Simulation summary

CaTiSiO5 (C2/c)
functional: r2SCAN with independent particles and HSE06's gap
Abbe's number: 27.7
variation of the optical absorption onset with polarisation: 0.13 eV
IPA optical dielectric constant: 3.75
photovoltaic efficiency limit for an absorber thickness of 500 nm: 0.0 %
linear absorption coefficient at a wavelength of 589 nm: 0.00 per μm

LaO5Tc (Cmcm)
functional: r2SCAN with independent particles and HSE06's gap
Abbe's number: 10.2
variation of the optical absorption onset with polarisation: 0.07 eV
IPA optical dielectric constant: 4.57
photovoltaic efficiency limit for an absorber thickness of 500 nm: 3.0 %
linear absorption coefficient at a wavelength of 589 nm: 0.00 per μm